| Compound | Symmetry | Theory | Computed smallest direct gap [eV] |
|---|---|---|---|
| CsPbF3 | Amm2 | HSE06@PBE | 4.224 |